DFT results

Crystal  Space group  Method  Atomic volume [Å³/atom]
B2 ScAl  Pm-3m  AM05  18.9